Computed values

With RPBE, we obtain for fcc Rh Σ9 (114)[11̄0] symmetrical tilt grain boundary with N impurity (one solute atom per 1.23 nm²) (remark: the same calculation in r2SCAN missed its lab check) a segregation energy from an interstitial site in bulk Rh (negative if bound) (most stable site) of -1.08 eV.